| formula | symmetry | case | theory | remark | result |
|---|---|---|---|---|---|
| cubic In2O3 (Ia-3) doped with 1.9×10²¹ cm⁻³ Se (6.25% of the In sites) | - | periodic array of neutral dopants, site beside 6 O, at the undoped r2SCAN lattice, second-lowest competing form, moved to the site beside 6 O, site symmetry -3 | r²SCAN | not checked against measurements | relative energy with respect to the preferred configuration with site symmetry 1 0.39 eV; average first-shell distance around selenium 2.084 Å; distance of Se from the ideal lattice position 0.00 Å |
| HCOOH* dissociating into COOH* and H* on Mo (110) precovered with 1.1 methylbenzene per square nanometre | - | slab area 1.75 × 10⁻¹⁴ cm² per cell | harmonic transition-state theory on optB88-vdW//rev-vdW-DF2 | the same calculation in rev-vdW-DF2 missed its lab check on clean surfaces' barriers; the barrier may be too high, as the path starts above the reactants' lowest state; any barrier to entering the layer is left out | log10 γ (reaction probability per gas-phase collision with the surface, no blocking by the layer, 300 °C) 0.0 |
| alpha-Al2O3 | R-3c | Au on Al's site, charge +1, spin 1/2, about C1 symmetry, nucleus: O with 3 Al at 1.86 to 2.00 Å and 1 Au at 1.97 Å, 1.97 Å from the atom with the most spin | HSE | - | l = 1 component of the spin population in the atom's PAW sphere 0.020 electrons |
| a-GaZnO (Ga:Zn = 1:2) | - | O atom (bonded to 1 Ga and 2 Zn; 3.88 Å from the defect) at an O vacancy holding one H (charge +1; as H on metal; the missing O was bonded to 1 Ga and 3 Zn; nearest metals Ga at 1.8 Å, Zn at 2.3 Å, Zn at 2.4 Å, Zn at 2.5 Å and Zn at 3.6 Å) | r²SCAN | not checked against measurements; a learned potential made the glass; without the cell's charged background, about 0.2 eV higher per unit of positive charge; with the core hole its sign may differ | initial-state chemical shift of the O 1s binding energy from its mean in the defect-free film -0.16 eV; initial-state O 1s core-level binding energy shift relative to the same atom in the defect-free structure -0.12 eV |